| Crystal | Space group | System | Method | Remark | E_surf [J/m2] |
|---|---|---|---|---|---|
| Li2WS4 | I-42m | (001) surface | r²SCAN+rVV10 | - | 0.11 |
| K2Hf3Se6(001) | C2/m, #12 | - | PBE | - | 0.26 |
| TaON | R-3m | (01-12) surface | r²SCAN+D4 | - | 0.11 |
| half-Heusler YPdBi | F-43m | (100) surface, another cut | r²SCAN+rVV10 | - | 1.27 |
| W2CO2 | P-6m2 | (10-13) surface | r²SCAN | perhaps lowered by a distortion | 3.09 |
| Mg10Pd9Au2(001) | I4mm, #107 | - | r²SCAN | - | 1.22 |
| Mn5Si3-type pentatitanium trisilicide(0001) | - | - | r²SCAN | - | 2.15 |
| CuMo6S8(100) | P1, #1 | - | r²SCAN | - | 0.45 |
| BaNiSn3(100) | I4mm, #107 | spin-unpolarized | r²SCAN | - | 0.62 |
| CsPt(20-21) | P6_3/mmc, #194 | - | PBE | - | 0.33 |
| HfTi(0001) | P-6m2, #187 | - | r²SCAN+rVV10 | - | 2.24 |
| Ba2Pt(110) | Pnnm, #58 | - | PBE | - | 0.40 |